1. C<sub>16</sub>H<sub>10</sub>HgN<sub>4</sub>S<sub>4</sub> (C2), ε<sub>biax</sub> = -2.4% in the (001) plane, all other strains zero: rVV10 (remark: doubtful) hole eff. mass (directional harmonic avg.) 6.935 m0